Crystal  Space group  System  Functional  Result  experiment
dysprosium zirconium nitride (DyZr3N2)  #164  -  DFT-r2SCAN  density ρ 7.59 g/cm3; formation energy with respect to competing phases 75 meV per atom; DOS(E_F) 0.64 per eV per atom  -
thallium molybdenum selenide (Tl2MoSe4)  #28  -  DFT-r2SCAN  density ρ 7.52 g/cm3; formation energy with respect to competing phases 60 meV per atom; cohesive energy of the solid 3.32 eV atom⁻¹; DOS(E_F) 0.29 per eV per atom  -
AlCO4  #147  -  r2SCAN+rVV10  density ρ 1.93 g/cm3; formation energy with respect to competing phases 88 meV per atom; cohesive energy of the solid 5.82 eV atom⁻¹  -
PbTiO4  Pbca  -  r2SCAN+rVV10  density ρ 7.35 g/cm3; formation energy with respect to competing phases 14 meV per atom; cohesive energy of the solid 5.43 eV atom⁻¹  -
Sb3S4  Pnma  no spin  r2SCAN+rVV10  density ρ 4.66 g/cm3; cohesive energy of the solid 3.22 eV atom⁻¹; DOS(E_F) 0.089 per eV per atom  -
nickel palladium antimonide (Ni3Pd6Sb)  #129  -  DFT-r2SCAN  density ρ 10.90 g/cm3; cohesive energy of the solid 4.23 eV atom⁻¹; DOS(E_F) 0.784 per eV per atom  -
TiNF  #156  -  rev-vdW-DF2  density ρ 3.52 g/cm3; formation energy with respect to competing phases 254 meV per atom  -
copper nickel tungsten oxide (Cu2NiWO5)  #5  -  r2SCAN+U  density ρ 6.59 g/cm3; formation energy with respect to competing phases 120 meV per atom  -
Au2InSn2Si3  P-3m1  -  DFT-r2SCAN  density ρ 7.50 g/cm3; formation energy with respect to competing phases 72 meV per atom; cohesive energy of the solid 3.76 eV atom⁻¹; DOS(E_F) 0.21 per eV per atom  -
Ti3N  R-3  -  DFT-r2SCAN  density ρ 4.75 g/cm3; cohesive energy of the solid 5.76 eV atom⁻¹; DOS(E_F) 0.785 per eV per atom  -
palladium boride (PdB)  #164  -  DFT-r2SCAN  density ρ 8.81 g/cm3; formation energy with respect to competing phases 171 meV per atom; cohesive energy of the solid 5.18 eV atom⁻¹; DOS(E_F) 0.09 per eV per atom  -
silver tin telluride (AgSnTe3)  #160  -  r2SCAN+rVV10  density ρ 7.24 g/cm3; cohesive energy of the solid 2.92 eV atom⁻¹; DOS(E_F) 0.585 per eV per atom  -
strontium magnesium hydride (SrMg2H6)  #123  -  DFT-r2SCAN  density ρ 2.07 g/cm3; formation energy with respect to competing phases 2 meV per atom; cohesive energy of the solid 2.55 eV atom⁻¹  -
rhenium nitride (ReN2)  #187  -  DFT-r2SCAN  density ρ 12.59 g/cm3; DOS(E_F) 0.68 per eV per atom  -
Ba2Sr3(BO3)3Cl  Pnma  -  DFT-r2SCAN  density ρ 4.44 g/cm3; formation energy with respect to competing phases 53 meV per atom; cohesive energy of the solid 6.07 eV atom⁻¹  -
Al2TeS5  P-1  -  r2SCAN+rVV10  density ρ 2.98 g/cm3; formation energy with respect to competing phases 71 meV per atom; cohesive energy of the solid 3.89 eV atom⁻¹  -
BaCu3PSe5  #1  -  DFT-r2SCAN  density ρ 5.16 g/cm3; formation energy with respect to competing phases 52 meV per atom; cohesive energy of the solid 3.62 eV atom⁻¹; DOS(E_F) 0.26 per eV per atom  -
copper titanium oxide (CuTiO2)  #2  -  r2SCAN+U  density ρ 5.20 g/cm3; formation energy with respect to competing phases 149 meV per atom  -
Ti2O3  Pbcn  -  r2SCAN+U  density ρ 4.57 g/cm3  Ti2O3 (corundum, R-3c): density = 4486 kg/m³, or 4.486 g/cm³ (calculated density)
CuNiF8  C2/c  -  DFT-r2SCAN  density ρ 4.08 g/cm3; formation energy with respect to competing phases 61 meV per atom; cohesive energy of the solid 2.95 eV atom⁻¹  -
niobium oxide (NbO2)  #62  -  DFT-r2SCAN  density ρ 5.46 g/cm3; cohesive energy of the solid 6.67 eV atom⁻¹; DOS(E_F) 0.092 per eV per atom  NbO2 (I41/a): density = 5.9 g/cm³ (X-ray); NbO2 (tetragonal, I41/a): cohesive energy = 6.9272 eV per atom (0 K)
LiGd4H3Br8  Pm  -  DFT-r2SCAN  density ρ 5.64 g/cm3; formation energy with respect to competing phases 38 meV per atom; cohesive energy of the solid 3.88 eV atom⁻¹  -
Pt-Al compound Pt2Al  #62  non-spin-polarized  DFT-r2SCAN  density ρ 15.84 g/cm3; cohesive energy of the solid 5.88 eV atom⁻¹; DOS(E_F) 0.376 per eV per atom  -
TlGeSe3  R-3c  -  DFT-r2SCAN  density ρ 5.41 g/cm3; formation energy with respect to competing phases 250 meV per atom; cohesive energy of the solid 2.84 eV atom⁻¹; DOS(E_F) 0.44 per eV per atom  -